DFT results

We ran r2SCAN meta-GGA on Mg2Ni3Be in No. 166 and found that its volume is 12.3 Å³ per atom.
We ran r2SCAN+rVV10 on Rb2PbSnO3 in No. 160 and found that its volume is 23.2 Å³ per atom.